First-principles data

HgZnSeS (R3m) was studied in strained cells' levels (r²SCAN, without spin-orbit coupling), where its holes' deformation potential equals 2.7 eV. Within HSE06, Cd$_{2}$SnSiP$_{4}$ (I$\bar{4}$) is found to have a formation energy of -0.2 eV/atom. YV3O9 (P21/m) was studied in HSE06, where its computed least direct gap equals 4.17 eV, its density equals 3.97 g/cm³ and its energy above competing phases equals 66 meV/atom. Within HSE06, La$_{2}$ReO$_{5}$ (I4/m) is found to have a magnetic moment of 0.0 μB/atom. InGeSe (R-3m) was studied in a fit to the RPA's screening (on r²SCAN's bands), where its inverse range of the screening equals 1.15 Å⁻¹. zinc-blende cobalt(II) oxide was studied in HSE06, where its computed band gap equals 2.4 eV. FeB-type TiSi (Pnma) was studied in PBEsol, where its logarithmic mean energy of the phonons that couple equals 29.9 meV and its product of λ and the phonons' mean square energy equals 135 meV². ordered BeSe$_{0.5}$S$_{0.5}$ (P$\bar{4}$m2) was studied in HSE06, where its computed band gap equals 3.4 eV. Within HSE06, NaPtGaO4 (Imma) (temperature: 300) is found to have a lattice thermal conductivity along c at 300 K by the Boltzmann equation in HSE06 of 19.64 W/(m K). Within HSE06+D3, InSb$_{3}$S$_{6}$ (R3m) is found to have a computed least direct gap of 0.82 eV, a density of 4.93 g/cm³ and an energy above competing phases of 72 meV/atom. Pr2Er3Se6 (C2/m) was studied in r²SCAN+rVV10, where its density equals 7.18 g/cm³, its energy above competing phases equals 1 meV/atom and its states at Fermi level equals 0.39 per eV per atom. Within r2SCAN, Hf2MoPd (Fm-3m) is found to have a volume of 18 Å³/atom. Hf$_{3}$ZrO (Cm) was studied in r2SCAN, where its density equals 11.49 g/cm³, its energy above competing phases equals 59 meV/atom, its cohesive energy equals 6.67 eV/atom and its states at Fermi level equals 0.53 per eV per atom. Within r2SCAN, NbWNi6 (Pmm2) is found to have a spin polarisation of the current, negative for the minority spin of 0.00 %, a lowest plasma frequency of any direction of 2.36 eV, a highest plasma frequency of any direction of 4.24 eV, a resistivity times mean free path of 14.7 10⁻¹⁶ Ω m², a resistivity times mean free path, along the best axis of 9.0 10⁻¹⁶ Ω m² and a resistivity times mean free path, along the worst axis of 26.3 10⁻¹⁶ Ω m². cadmium silicon phosphide (I$\bar{4}$2d) was studied in r²SCAN+rVV10 with independent particles and HSE06's gap, where its spread of the onset of absorption between polarisations equals 0.01 eV, its electronic permittivity by independent particles equals 9.16 and its absorption coefficient at 589 nm equals 0.00 per μm. Within r2SCAN, Ta2O2(Se2O5)(SeO3)2 (Pc) is found to have a magnetic moment of 0.0 μB/atom.